Calculated properties

With DD-RSH-CAM, we obtain for tetragonal ZnSiSb₂ (No. 122) ((100)-plane biaxial strain: +1%, cell clamped out of plane) a theoretical minimum direct band gap of 1.074 eV.
With HSE06, we obtain for Bi2O2S (Pnnm) (+1% uniaxial strain along [001]) a theoretical minimum direct band gap of 2.054 eV.